| Formula | Space group | Method | Result |
|---|---|---|---|
| K4BeP2 | R-3m | an optimally tuned hybrid (PBE-based) | theoretical excess of the least direct gap over the band gap, by the optimally tuned hybrid 0.04 eV; tuned share of exact exchange at short range 28.9 %; spread of the Wannier function that it's tuned on 3.03 Å² |
| GaBa2SbO6 | Fm-3m | an optimally tuned hybrid (PBE-based, with a spin-orbit correction) | theoretical excess of the least direct gap over the band gap, by the optimally tuned hybrid 0.00 eV |
| CuNaTe | I4mm | an optimally tuned hybrid (PBE-based, with a spin-orbit correction) | theoretical excess of the least direct gap over the band gap, by the optimally tuned hybrid 0.00 eV |
| TlPF6 | Pa-3 | an optimally tuned hybrid (PBE-based, with a spin-orbit correction) | theoretical excess of the least direct gap over the band gap, by the optimally tuned hybrid 0.00 eV |
| Rb2O2 | Immm | an optimally tuned hybrid (PBE-based, with a spin-orbit correction) | theoretical excess of the least direct gap over the band gap, by the optimally tuned hybrid 0.08 eV |
| Sr2SnO8H8 | P21/c | an optimally tuned hybrid (PBE-based, with a spin-orbit correction) | theoretical excess of the least direct gap over the band gap, by the optimally tuned hybrid 0.00 eV |
| ordered TlBr0.5Cl0.5 | R-3m | an optimally tuned hybrid (PBE-based, with a spin-orbit correction) | theoretical excess of the least direct gap over the band gap, by the optimally tuned hybrid 0.00 eV |
| Re2Se3S | P-1 | an optimally tuned hybrid (PBE-based, with a spin-orbit correction) | theoretical excess of the least direct gap over the band gap, by the optimally tuned hybrid 0.02 eV |
| AuCN | P6mm | an optimally tuned hybrid (PBE-based, with a spin-orbit correction) | theoretical excess of the least direct gap over the band gap, by the optimally tuned hybrid 0.34 eV |
| VNa5O4F2 | P21 | an optimally tuned hybrid (PBE-based) | theoretical excess of the least direct gap over the band gap, by the optimally tuned hybrid 0.03 eV; tuned share of exact exchange at short range 25.9 %; spread of the Wannier function that it's tuned on 1.00 Å² |
| K2CuAuCl6 | P21/c | an optimally tuned hybrid (PBE-based, with a spin-orbit correction) | theoretical excess of the least direct gap over the band gap, by the optimally tuned hybrid 0.07 eV |
| alpha-MgSO4 | - | an optimally tuned hybrid (PBE-based) | theoretical excess of the least direct gap over the band gap, by the optimally tuned hybrid 0.05 eV; tuned share of exact exchange at short range 37.9 %; spread of the Wannier function that it's tuned on 1.50 Å² |
| CuLaOSe | P4/nmm | an optimally tuned hybrid (PBE-based, with a spin-orbit correction) | theoretical excess of the least direct gap over the band gap, by the optimally tuned hybrid 0.00 eV |
| PbCsBr3 | P4/mbm | an optimally tuned hybrid (PBE-based, with a spin-orbit correction) | theoretical excess of the least direct gap over the band gap, by the optimally tuned hybrid 0.00 eV |
| VLiRb2O4 | Cmc21 | an optimally tuned hybrid (PBE-based, with a spin-orbit correction) | theoretical excess of the least direct gap over the band gap, by the optimally tuned hybrid 0.06 eV |
| Rb2S | Pnma | an optimally tuned hybrid (PBE-based, with a spin-orbit correction) | theoretical excess of the least direct gap over the band gap, by the optimally tuned hybrid 0.00 eV |
| Ga4TlAsP4 | I-4 | an optimally tuned hybrid (PBE-based, with a spin-orbit correction) | theoretical excess of the least direct gap over the band gap, by the optimally tuned hybrid 0.00 eV |
| matlockite (PbClF) | P4/nmm | an optimally tuned hybrid (PBE-based, with a spin-orbit correction) | theoretical excess of the least direct gap over the band gap, by the optimally tuned hybrid 0.09 eV |
| KAlS2O8 | P-3 | an optimally tuned hybrid (PBE-based) | theoretical excess of the least direct gap over the band gap, by the optimally tuned hybrid 0.13 eV; tuned share of exact exchange at short range 42.8 %; spread of the Wannier function that it's tuned on 3.10 Å² |
| WRb2NF5 | I4mm | an optimally tuned hybrid (PBE-based, with a spin-orbit correction) | theoretical excess of the least direct gap over the band gap, by the optimally tuned hybrid 0.09 eV |
| BaHPO4·H2O | P21 | an optimally tuned hybrid (PBE-based, with a spin-orbit correction) | theoretical excess of the least direct gap over the band gap, by the optimally tuned hybrid 0.16 eV |
| Mg3WN4 | Pmn21 | an optimally tuned hybrid (PBE-based, with a spin-orbit correction) | theoretical excess of the least direct gap over the band gap, by the optimally tuned hybrid 0.11 eV |
| Rb2TeSe4 | C2/m | an optimally tuned hybrid (PBE-based, with a spin-orbit correction) | theoretical excess of the least direct gap over the band gap, by the optimally tuned hybrid 0.13 eV |
| KF | Fm-3m | an optimally tuned hybrid (PBE-based) | theoretical excess of the least direct gap over the band gap, by the optimally tuned hybrid 0.00 eV; tuned share of exact exchange at short range 45.5 %; spread of the Wannier function that it's tuned on 0.72 Å² |
| SrLuScO4 | Cmc21 | an optimally tuned hybrid (PBE-based, with a spin-orbit correction) | theoretical excess of the least direct gap over the band gap, by the optimally tuned hybrid 0.11 eV |
| ZnCuBS3 | C2221 | an optimally tuned hybrid (PBE-based, with a spin-orbit correction) | theoretical excess of the least direct gap over the band gap, by the optimally tuned hybrid 0.41 eV |
| AlRb2S2I | Ama2 | an optimally tuned hybrid (PBE-based, with a spin-orbit correction) | theoretical excess of the least direct gap over the band gap, by the optimally tuned hybrid 0.08 eV |
| Rb2PbThF8 | Pm | an optimally tuned hybrid (PBE-based, with a spin-orbit correction) | theoretical excess of the least direct gap over the band gap, by the optimally tuned hybrid 0.17 eV |
| hexagonal Y2O2S | P-3m1 | an optimally tuned hybrid (PBE-based, with a spin-orbit correction) | theoretical excess of the least direct gap over the band gap, by the optimally tuned hybrid 0.22 eV |
| MoLiKO4 | P63 | an optimally tuned hybrid (PBE-based, with a spin-orbit correction) | theoretical excess of the least direct gap over the band gap, by the optimally tuned hybrid 0.00 eV |
| PbSb2O6 | P-31m | an optimally tuned hybrid (PBE-based, with a spin-orbit correction) | theoretical excess of the least direct gap over the band gap, by the optimally tuned hybrid 0.41 eV |
| ZnRbP3O9 | R3 | an optimally tuned hybrid (PBE-based, with a spin-orbit correction) | theoretical excess of the least direct gap over the band gap, by the optimally tuned hybrid 0.33 eV |